Calculated properties

compound, space group, method, result
KLa2CuSe4, Cmcm, r²SCAN+SOC, valence spin splitting 0.00 meV; valence spin splitting coefficient α 0.00 eV Å; conduction spin splitting 0.00 meV; conduction spin splitting coefficient α 0.00 eV Å
Cs3AuI2, Immm, r²SCAN+SOC, valence spin splitting 0.00 meV; valence spin splitting coefficient α 0.00 eV Å; conduction spin splitting 0.00 meV; conduction spin splitting coefficient α 0.00 eV Å
Sr2CuSbS5, Cmc2_1, r²SCAN+SOC, valence spin splitting 0.00 meV; conduction spin splitting 20 meV
CsCuPSe3, P2_1/c, r²SCAN+SOC, valence spin splitting 0.00 meV; valence spin splitting coefficient α 0.00 eV Å; conduction spin splitting 0.00 meV; conduction spin splitting coefficient α 0.00 eV Å
Sr4Nb3O10(PO4), P1, r²SCAN+SOC, valence spin splitting 0.00 meV; conduction spin splitting 3 meV; conduction spin splitting coefficient α 0.08 eV Å
Cs3Sb2(NO3)3F6, C2/c, r²SCAN+SOC, valence spin splitting 0.00 meV; valence spin splitting coefficient α 0.00 eV Å; conduction spin splitting 0.00 meV; conduction spin splitting coefficient α 0.00 eV Å
Cs2Li2TiTe4, C222, r²SCAN+SOC, valence spin splitting 0.00 meV; valence spin splitting coefficient α 0.13 eV Å; conduction spin splitting 0.00 meV
Yb2Si5N8, Cc, r²SCAN+SOC, valence spin splitting 21 meV; conduction spin splitting 6 meV; conduction spin splitting coefficient α 0.12 eV Å